Computed values

| Compound | Space group | System | Theory | Remark | Result |
|---|---|---|---|---|---|
| IrGa | Pnma | - | DFT-PBEsol | - | reflectivity at 589 nm 55.20 %; real part of the complex refractive index at 589 nm 3.414; Im(ñ) at 589 nm 3.316; real part of the complex refractive index at 193 nm 2.353; Im(ñ) at 193 nm 2.341 |
| PbZn2Au | P4/mmm | - | TASK | - | reflectivity at 589 nm 85.06 %; real part of the complex refractive index at 589 nm 1.582; Im(ñ) at 589 nm 5.973; real part of the complex refractive index at 193 nm 0.735; Im(ñ) at 193 nm 1.760 |
| BiSnCd2Au | P3m1 | - | AM05 | - | reflectivity at 589 nm 82.71 %; real part of the complex refractive index at 589 nm 1.344; Im(ñ) at 589 nm 5.060; real part of the complex refractive index at 193 nm 0.523; Im(ñ) at 193 nm 1.611 |
| Hf2SSeTe2 | Pmm2 | - | DFT-PBEsol | - | reflectivity at 589 nm 39.75 %; real part of the complex refractive index at 193 nm 1.964 |
| Pb2H3Br | P-3m1 | - | DFT-PBEsol | - | reflectivity at 589 nm 40.24 %; real part of the complex refractive index at 589 nm 3.918; Im(ñ) at 589 nm 1.427; real part of the complex refractive index at 193 nm 0.998; Im(ñ) at 193 nm 2.056 |
| Ga3NbTa4 | I4/mmm | - | DFT-r2SCAN | - | reflectivity at 589 nm 54.76 %; real part of the complex refractive index at 589 nm 3.322; real part of the complex refractive index at 193 nm 1.791; Im(ñ) at 193 nm 2.435 |
| Ni2PdPt2Co3 | Pmmm | +2.4% [001] uniaxial strain | MS1 | - | reflectivity at 589 nm 64.64 %; real part of the complex refractive index at 589 nm 2.785; Im(ñ) at 589 nm 4.144; real part of the complex refractive index at 193 nm 1.244; Im(ñ) at 193 nm 1.744 |
| Ni2SrBa3P2O12 | P-4m2 | - | DFT-r2SCAN | doubtful: two programs disagree under PBEsol | reflectivity at 589 nm 11.21 %; Im(ñ) at 589 nm 0.334 |